Simulation summary

MACE-MPA-0 (machine-learned potential) predicts that Lu1 O3 Sc1 (P3m1, No. 156) has an atomic volume of 12.0 Å3/atom.
PW91 predicts that ordered ZnS0.5Se0.5 (P4/mmm, No. 123) has a B0 of 77 GPa.
r²SCAN gives Hf1 N1 Ta1 (Pm, No. 6) an average distance from the Ta site to its 3 nearest neighbors of 2.190 Å.
HSE06 gives Ag1 Co1 O2 (R-3m, No. 166) ([0001]–[11-20] shear strain: +4.5%) (remark: doubtful: the step to a band edge, which was taken from another method's bands, may not hold here) a calculated bandgap energy of 2.71 eV.
PW91 gives t-HfO2 (-1% isotropic strain within the (001) plane) an E_strained − E_unstrained of 4.030 meV atom⁻¹ and a half-trace of the in-plane stress tensor (compression negative) of -5.852 GPa.
GGA-PBEsol predicts that ordered Cd0.75Zn0.25S (Cm, No. 8) (+2.4% [100] uniaxial strain, lateral dimensions fixed) has a conduction-band effective mass of 0.13 m0.
LDA (VWN) predicts that C2 Mn6 Si1 Sn1 (P4/mmm, No. 123) has an average DOS within approximately ±0.2 eV of the Fermi level of 0.732 states/eV per atom, a spin polarization near the Fermi level of -34.51 % and a largest local magnetic moment (spin contribution) of 0.902 μB.
optB88-vdW gives Al1 N3 Sc1 Y1 (P3m1, No. 156) (remark: without LO-TO splitting) a highest optical phonon frequency at Γ of 654 cm^-1.